At the GGA-PBEsol level, randomly distributed B interstitials in RuAl (space group #221) (N_defects/N_sites = 11.8/100) shows a typical B–B nearest-neighbor distance of 3.64 Å, a typical nearest-neighbor distance from B to Al of 2.01 Å, a typical nearest-neighbor distance from B to Ru of 2.04 Å, a typical Al–Al nearest-neighbor distance of 2.69 Å, a typical nearest-neighbor distance from Al to Ru of 2.53 Å and a typical Ru–Ru nearest-neighbor distance of 2.91 Å.